formula & symmetry & system & theory & integrated spin density summed over all Al sites [electrons] & integrated spin density summed over all H sites [electrons] & integrated spin density summed over all O sites [electrons] \\
\hline
alpha-Al2O3 & R-3c & vacancy of Al next to interstitial H, charge -1, spin 1/2, about C1 symmetry & HSE06 & -0.01 & 0.00 & 1.01 \\